First-principles data

Sb2O(SO4)(TeO3) (space group P-1, no. 2) by r2SCAN => mean net atomic charge of Sb from Bader analysis 2.05 e, mean net atomic charge of Te from Bader analysis 2.50 e, mean net atomic charge of S from Bader analysis 4.05 e, mean net atomic charge of O from Bader analysis -1.33 e
Mg2Ni2Al3 (space group C2/m, no. 12) by r2SCAN => average Bader volume of Mg 6.3 Å3, average Bader volume of Ni 29.0 Å3, average Bader volume of Al 12.4 Å3